crystal  space group  system  functional  remark  energy of formation [eV per atom]  expt.
B4AlP4As  Imm2  -  GGA-PBEsol  -  -0.2  -
AgCu2Sn  P-6m2  -  r²SCAN  -  0.2  -
In3AlGaP5  Cm  -  MACE-MPA-0 (machine-learned potential)  -  -0.3  -
CuTaO3  Cmcm  -  PW91  doubtful: it relaxed to a cell whose proportions differ from the given one's by over 8%  -2.0  -
Rb4SnO4  P-1  -  r²SCAN  doubtful: it includes the strain energy of another functional's geometry  -1.6  -
Ti2Au3In3  Amm2  -  r²SCAN  doubtful: it includes the strain energy of another functional's geometry  -0.2  -
Cs4HfTiCl12  R-3m  -  RPBE  doubtful: it includes the strain energy of another functional's geometry  -1.9  -
Ca4CI4  I4/mmm  -  GGA-PBE  -  -1.1  -
TaCl4  P4/mcc  -  GGA-PBE  doubtful: it includes the strain energy of another functional's geometry  -1.3  TaCl4 (phase not stated): formation enthalpy -168 kcal/mol (298 K)
Ta4WHf2C7  Cm  -  GGA-PBE  -  -0.7  -
BaSrNI  R3m  -  GGA-PBE  -  -1.4  -
GeSi4C4Sn  Imm2  -  MACE-MPA-0 (machine-learned potential)  -  0.0  -
Au2AgSn  P-6m2  -  PBE+D3(BJ)  -  0.1  -
GaCu2Zn  P4/mmm  -  optB86b-vdW  -  -0.1  -
ordered CdS0.5Se0.5  I212121  -  DFT-LDA  -  -0.6  -
Mg2GeO2S2  Cm  -  GGA-PBEsol  -  -1.6  -
ordered Sn0.625Ge0.375O  Cm  -  rVV10  -  -1.3  -
La2YAl3O9  P-3m1  -  r²SCAN  -  -3.6  -
Dy3Co2Ge3  Cmcm  -  GGA-PBE  -  -0.7  -
CdHgZn2Se4  P3m1  P3m1 chemical order, 10% hetero-pairs  RPBE+D3  doubtful: it includes the strain energy of another functional's geometry  -0.5  -
MgZn2S2Te  Imm2  -  GGA-PBEsol  doubtful: it includes the strain energy of another functional's geometry  -0.8  -
HfSnP2I2  Pm  -  r²SCAN  doubtful: it includes the strain energy of another functional's geometry  -0.5  -
HfCoPdSi2  I-4m2  -  TPSS  doubtful: it includes the strain energy of another functional's geometry  -0.7  -
InGa2AlS6  R3  -  GGA-PBEsol  -  -0.7  -